First-principles data

Q: What does ωB97M-V//ωB97X-D3(BJ) give for gaseous SnCl3(OSiH3) (name: trichloro(siloxo)tin)?
A: The O 2p character of the vertically ionized orbital is 52 %, the H 1s character of the vertically ionized orbital is 33 %, the Si 3p character of the vertically ionized orbital is 7 %, the Cl 3p character of the vertically ionized orbital is 6 % and the r.m.s. radius of the orbital that loses an electron on vertical ionisation is 1.9 Å.

Q: What does ωB97M-V//ωB97X-D3(BJ) give for gaseous C2F5CH2OH (name: 2,2,3,3,3-pentafluoro-1-propanol)?
A: The O 2p character of the vertically ionized orbital is 60 %, the C 2p character of the vertically ionized orbital is 17 %, the F 2p character of the vertically ionized orbital is 11 %, the H 1s character of the vertically ionized orbital is 8 % and the r.m.s. radius of the orbital that loses an electron on vertical ionisation is 1.6 Å.

Task: estimate the ωB97M-V//ωB97X-D3(BJ) result for gaseous RuO4 (name: ruthenium tetroxide) (remark: spin-contaminated).
Answer: O 2p character of the vertically ionized orbital 99 % and r.m.s. radius of the orbital that loses an electron on vertical ionisation 1.6 Å

Task: estimate the ωB97M-V//ωB97X-D3(BJ) result for gaseous HNO (name: nitroxyl).
Answer: O 2p character of the vertically ionized orbital 55 %, N 2p character of the vertically ionized orbital 28 %, H 1s character of the vertically ionized orbital 8 %, N 2s character of the vertically ionized orbital 7 % and r.m.s. radius of the orbital that loses an electron on vertical ionisation 1.2 Å

Task: estimate the ωB97M-V//ωB97X-D3(BJ) result for gaseous Ge(O)Me2 (name: dimethyloxogermanium).
Answer: O 2p character of the vertically ionized orbital 83 %, C 2p character of the vertically ionized orbital 12 % and r.m.s. radius of the orbital that loses an electron on vertical ionisation 1.4 Å

Task: estimate the ωB97M-V//ωB97X-D3(BJ) result for gaseous SeO2 (name: selenium dioxide).
Answer: O 2p character of the vertically ionized orbital 87 %, Se 4s character of the vertically ionized orbital 6 %, Se 4p character of the vertically ionized orbital 4 % and r.m.s. radius of the orbital that loses an electron on vertical ionisation 1.4 Å

Q: What does ωB97M-V//ωB97X-D3(BJ) give for gaseous GeO (name: germanium monoxide)?
A: The O 2p character of the vertically ionized orbital is 61 %, the Ge 4s character of the vertically ionized orbital is 17 %, the Ge 4p character of the vertically ionized orbital is 16 %, the fraction of the vertically ionized orbital outside the occupied free-atom shells is 4 % and the r.m.s. radius of the orbital that loses an electron on vertical ionisation is 1.5 Å.

Q: What does ωB97M-V//ωB97X-D3(BJ) give for gaseous CF3CH2OH (name: 2,2,2-trifluoroethanol)?
A: The O 2p character of the vertically ionized orbital is 69 %, the C 2p character of the vertically ionized orbital is 11 %, the F 2p character of the vertically ionized orbital is 8 %, the H 1s character of the vertically ionized orbital is 8 % and the r.m.s. radius of the orbital that loses an electron on vertical ionisation is 1.4 Å.